[SCAN] CdBeSe2 (#33), (100) facet, 16.8 Å thick: E_vac − E_VBM = 6.1 eV
[PBEsol] TlCsTe (#156), (11-20) facet, 9.9 Å thick: E_vac − E_VBM = 3.7 eV
[HSE06] Ga3N2P (Cmc21), (010) surface, 8.8 Å film: E_vac − E_VBM = 6.0 eV
[r2SCAN+rVV10] Sn2Ti2ZrS10 (#12), 2D slab, 2 ML: E_vac − E_VBM = 6.7 eV
[HSE03] Lu2O3 (R-3c), (10-11) surface, 9.2 Å film: E_vac − E_VBM = 5.8 eV
[HSEsol] PbCs2F6 (#164), (11-20) facet, 12.8 Å thick: E_vac − E_VBM = 9.4 eV
[HSE06] aragonite calcium carbonate, (001) facet, 7.9 Å thick: E_vac − E_VBM = 6.2 eV
[PBEsol] LaRbSe2 (#166), (11-20) facet, 8.8 Å thick: E_vac − E_VBM = 4.4 eV
[PBEsol] Ga3InN3As (#8), (010) facet, 8.7 Å thick: E_vac − E_VBM = 4.9 eV
[MS-PBEl] CdPb5S6 (#164), (10-10) facet, 10.7 Å thick: E_vac − E_VBM = 4.8 eV
[PBEsol] HgIn4Se3 (#31), (010) facet, 8.0 Å thick: E_vac − E_VBM = 4.1 eV
[r2SCAN+D3(BJ)-ATM] lanthanum vanadate (LaVO4) (#88), (001) facet, 5.9 Å thick: E_vac − E_VBM = 7.1 eV
[r2SCAN+rVV10] MnLiF4 (#14), (110) facet, 8.5 Å thick: E_vac − E_VBM = 7.2 eV
[r²SCAN] Li2Ba2SbBi (P-6m2), (11-20) surface, 12.3 Å film: E_vac − E_VBM = 3.4 eV
[r²SCAN] Ti5Te4 (I4/m), (101) surface, 3.4 Å film: E_vac − E_VBM = 4.4 eV
[r2SCAN+rVV10] Ca2SrN2 (#164), (11-20) facet, 7.9 Å thick: E_vac − E_VBM = 2.8 eV